{"compound": "AcPtI", "system": "neutral V_Ac defect in a sheet, supercell size: 24 atoms", "method": "DFT (r2SCAN)", "remark": "doubtful", "total spin moment per cell [μB]": 0.333, "maximum atom-resolved spin moment [μB]": 0.034}
{"compound": "CoPtNi2", "space_group": "I-4m2", "system": "neutral N interstitial, 32-atom cell", "method": "r2SCAN+rVV10", "remark": "doubtful", "total spin moment per cell [μB]": 29.91}
{"compound": "Co6AlGe", "space_group": "P4/mmm", "system": "neutral Co vacancy (site 2 of 3), 32-atom cell", "method": "DFT (r2SCAN)", "remark": "doubtful", "total spin moment per cell [μB]": 32.99}
{"compound": "LiBrF4", "space_group": "I-4", "system": "neutral Br_i defect, supercell size: 48 atoms", "method": "mTASK", "remark": "doubtful", "total spin moment per cell [μB]": 0.340, "maximum atom-resolved spin moment [μB]": 0.181}
{"compound": "CaAl2S2Se2", "space_group": "Cccm", "system": "neutral Al_i defect, supercell size: 56 atoms", "method": "r2SCAN+rVV10", "total spin moment per cell [μB]": 1, "maximum atom-resolved spin moment [μB]": 0.329}
{"compound": "zinc-blende BeS", "system": "Ir_Be defect, site fraction 1/27", "method": "mBJ", "total spin moment per cell [μB]": 3, "maximum atom-resolved spin moment [μB]": 1.702}
{"compound": "GeCr2VSe6", "space_group": "R3", "system": "neutral H_i defect, supercell size: 40 atoms", "method": "HSE03", "total spin moment per cell [μB]": 29.01}
{"compound": "Sb4O5Cl2", "space_group": "P21/c", "system": "Se_Cl defect, site fraction 1/8", "method": "DFT (r2SCAN)", "total spin moment per cell [μB]": 1, "maximum atom-resolved spin moment [μB]": 0.430}
{"compound": "Hf4ZrS4Se6", "system": "Sb_Se defect (site 4 of 6) in a sheet, x_Sb = 8.33%", "method": "DFT (r2SCAN)", "remark": "doubtful", "total spin moment per cell [μB]": 0.333, "maximum atom-resolved spin moment [μB]": 0.101}
{"compound": "HfTaFe4", "space_group": "F-43m", "system": "neutral V_Ta defect, supercell size: 24 atoms", "method": "mBEEF", "remark": "doubtful", "total spin moment per cell [μB]": 28.96}
{"compound": "BaCuCrTe3", "space_group": "P21/m", "system": "neutral V_Ba defect, supercell size: 24 atoms", "method": "DFT (PBEsol)", "remark": "doubtful: the moment doesn't fit the electron count, so bands are partly filled on this k-mesh", "total spin moment per cell [μB]": 11.12, "maximum atom-resolved spin moment [μB]": 3.058}
{"compound": "tungstenite (WS2)", "space_group": "P63/mmc", "system": "Mg_W defect, site fraction 1/8", "method": "rVV10", "remark": "doubtful", "total spin moment per cell [μB]": 0.322, "maximum atom-resolved spin moment [μB]": 0.062}
{"compound": "Pb2CdSTe2", "space_group": "P-3m1", "system": "neutral Te_Cd defect, supercell size: 24 atoms", "method": "DFT (PBEsol)", "remark": "doubtful: the moment doesn't fit the electron count, so bands are partly filled on this k-mesh", "total spin moment per cell [μB]": 0.533, "maximum atom-resolved spin moment [μB]": 0.087}
{"compound": "M-EuTaO4", "system": "neutral V_Ta defect, supercell size: 24 atoms", "method": "HISS", "total spin moment per cell [μB]": 19, "maximum atom-resolved spin moment [μB]": 5.921}
{"compound": "BaSrSbI", "space_group": "R3m", "system": "Ge_Sb defect, site fraction 1/7", "method": "DFT (r2SCAN)", "total spin moment per cell [μB]": 0.994, "maximum atom-resolved spin moment [μB]": 0.261}
{"compound": "D019 Ni3In", "system": "As_In defect, site fraction 1/6", "method": "DFT (PBEsol)", "remark": "doubtful", "total spin moment per cell [μB]": 0.489}